Calculated properties

compound; symmetry; case; theory; remark; result; experiment
Sn3MgSSe3; R3m; -; PBEsol; -; "density 5.539 g/cm³; mean distance to the nearest neighbour 2.856 Å; lattice constant a 4.086 Å; lattice constant c 40.39 Å; mean distance from the Mg site to its 6 nearest neighbours 2.748 Å"; -
tetragonal ordered InP0.5As0.25Sb0.25; P-4m2; -; PBEsol; -; volume 28.2 Å³/atom; -
tetragonal I2Li4O; I4/mmm; -; LDA; -; bulk modulus 29 GPa; -
CsRbK2S2; P4mm; -; PET-MAD-S 1.6 (machine-learned potential); -; "elastic constant C44 5.15 GPa; Poisson's ratio (Hill average) 0.319; longitudinal speed of sound in a polycrystal 3.079 km/s; transverse speed of sound in a polycrystal 1.587 km/s; elastic Debye temperature 162.1 K"; -
cubic Sb3Sc4Se; Pm-3m; -; optB88-vdW; -; computed band gap 0.00 eV; -
monoclinic Ba2O7V2; C2/m; -; PBEsol; -; volume 18.1 Å³/atom; -
rhombohedral GaHf2Mn3; R-3m; +1% biaxial strain in the (0001) plane; PBEsol; -; volume 14.2 Å³/atom; -
Cu2ScGaSe4; I-42m; -; HSEsol; -; computed band gap 1.88 eV; -
hexagonal CaOSZn; P63mc; -1.5% uniaxial strain along [11-20]; r2SCAN; -; "lattice constant a 3.749 Å; lattice constant c 11.39 Å; density 3.715 g/cm³; mean distance to the nearest neighbour 2.102 Å; shortest distance from O to its first shell of neighbours 1.897 Å; longest distance from O to its first shell of neighbours 1.897 Å"; unstrained CaOSZn (hexagonal, P63mc): a = 3.755 Å, density 3.66 g/cm³ (calculated from lattice parameters)
tetragonal Cu2InO2ScTe2; P4mm; -; r2SCAN; -; formation energy -1.27 eV/atom; -
B3N2P; Imm2; +3.6% biaxial strain in the (100) plane; GW (G0W0@HSE06); -; computed smallest direct gap 1.568 eV; -
hexagonal Ru3Ti; P63/mmc; -; HISS; -; computed band gap 0.00 eV; -
tetragonal Pt4ScY3; P4/mmm; -; PBEsol; without LO-TO splitting; highest zone-center phonon frequency 263 cm-1; -
tetragonal GeTiV; P4/nmm; +2.4% shear strain between [001] and [110]; SG4; -; "density of states within about 0.2 eV of the Fermi level 0.544 states/eV per atom; energy relative to the unstrained cell 2.450 meV/atom; shear stress 2.216 GPa"; -
Ta3TiW4; Cmmm; -; optB88-vdW; -; density of states within about 0.2 eV of the Fermi level 1.024 states/eV per atom; -
monoclinic ordered Sc0.25Al0.75N; Pm; +2% biaxial strain in the (100) plane; PBEsol; -; volume 11.5 Å³/atom; -
trigonal Pd3Si3Ti2Zr; P3m1; -; SCAN+rVV10; -; mean electron effective mass 1.02 m_e; -
monoclinic Co2FeNi5; P2/m; -; LDA; doubtful: it includes the strain energy of another functional's geometry; energy of mixing from Co3Ni5 and Fe3Ni5 in the P2/m structure -2.301 meV/atom; -
tetragonal ordered CdS0.25Se0.5Te0.25; P-4m2; -; PBEsol; -; lowest optical phonon at the zone centre (negative if imaginary) 27.91 cm⁻¹; -
cubic La3Y; Pm-3m; -; LDA; -; volume 31.8 Å³/atom; -
monoclinic Ge2Mg2Si; Cm; -; BLYP; -; computed band gap 0.00 eV; -
tetragonal BCNi4; P4/mmm; on the lattice of Ag4BC; PET-OMat-S (machine-learned potential); without LO-TO splitting; highest zone-center phonon frequency 190 cm-1; -
cubic Cu2Ti; Fd-3m; -; PBEsol; without LO-TO splitting; highest zone-center phonon frequency 351 cm-1; -
rock salt AsIn; Fm-3m; +2% biaxial strain in the (001) plane; HSE06; -; lowest optical phonon at the zone centre (negative if imaginary) 76.82 cm⁻¹; -